Simulation summary

Q: What does DFT-LDA give for Cu8OSe3 [F-43m] (remark: doubtful: the cell and its end members may not have kept one structure)?
A: The ΔH_mix relative to Cu2O (Pn-3m) and Cu2Se (Pn-3m) is 94.96 meV/atom.

Q: What does DFT (r2SCAN) give for Cu4OSe [P-43m] (remark: doubtful: the cell and its end members may not have kept one structure)?
A: The ΔH_mix relative to Cu2O (Pn-3m) and Cu2Se (Pn-3m) is -2.643 meV/atom.